First-principles data

Calculations on WSi2 in I4/mmm (C11b structure, under a constant hydrostatic tension of 2 GPa, in tension along [001], other stresses relaxed, stress and strain counted from the hydrostatic state) with DFT (r2SCAN) yield a bond distance r_W–Si (bond with the largest elongation, ε_tensile = 0%) of 2.620 angstrom, a bond distance r_W–Si (bond with the largest elongation, ε_tensile = 1%) of 2.648 angstrom, a bond distance r_W–Si (bond with the largest elongation, ε_tensile = 2.5%) of 2.689 angstrom, a bond distance r_W–Si (bond with the largest elongation, ε_tensile = 5%) of 2.763 angstrom and a bond distance r_W–Si (bond with the largest elongation, ε_tensile = 7.5%) of 2.839 angstrom.